Calculated properties

r2SCAN+rVV10 predicts that a MnNi3(0001) slab [#194] (8.1 Å thick film) has a work function of 4.63 eV. r²SCAN gives a (11-20) film of GdPtP (about 10 Å thick, with La for the outermost Gd) a work function of 3.35 eV. HSE03 gives a Fe2Co2Al7(100) slab [#12] (8.9 Å thick film) a work function of 4.00 eV. In the lab, In (I4/mmm) shows a work function of 4.09 eV (polycrystal, photoelectric effect). GGA-PBEsol gives an indium(10-11) slab [#176] (8.2 Å thick film) a work function of 4.01 eV. GGA-PBEsol predicts that a Ti4CuZn(110) slab [#123] (10.3 Å thick film) has a work function of 4.07 eV. r²SCAN gives a Pd8Al2Sb(100) slab [#12] (19.8 Å thick film) a work function of 4.55 eV. r2SCAN+rVV10 predicts that the (100) surface of Ba2Au [I4/mcm] (7.8 Å film) has a work function of 2.41 eV. r²SCAN predicts that the (110) surface of NbP2 [C2/m] (9.0 Å film) has a work function of 5.08 eV.